Crystal & Symmetry & Theory & Magnetic moment [μB per atom] \\
\hline
chromium vanadium oxide CrV$_{16}$O$_{41}$ & Pmm2, no. 25 & r2SCAN+U+rVV10 & 0.07 \\